Computed values

* HgAs2 [P-3m1], anion: As: r²SCAN+rVV10 energy of hydrolysis to AsH3 0.64 eV per H₂O